Ga3Al2P5 (R3m); PET-OMat-S (machine-learned potential) (remark: without LO-TO splitting); top zone-centre optical mode 455 cm^-1